Calculated properties

We ran r2SCAN+rVV10 on the etch step (*O)3Si(OH) + H2O(g) + H2O(g) → (*O)2Si(OH)2 + *OH + H2O(g) (H2O breaking the Si-O back bond, with a second H2O as the proton's relay) on a-SiO2 slab carrying 1.4 free OH per nm² of surface (at the Si that starts bonded to O at 1.62, O at 1.63, O at 1.65 and O at 1.66 Å, whose 1.66 Å bond breaks, 1.45 nm² cell) (remark: one patch of a glass that a learned potential made; one site of one small amorphous model; the surface is metastable, as it has a lower form) and found that its Si-O distance at the transition state (a bond that the reaction forms) is 1.74 Å, its O-H distance at the transition state (a bond that the reaction forms, shorter of two) is 1.29 Å, its O-H distance at the transition state (a bond that the reaction forms, longer of two) is 1.63 Å, its O-H distance at the transition state (a bond that the reaction breaks, shorter of two) is 1.01 Å, its O-H distance at the transition state (a bond that the reaction breaks, longer of two) is 1.13 Å and its Si-O distance at the transition state (a bond that the reaction breaks) is 2.14 Å.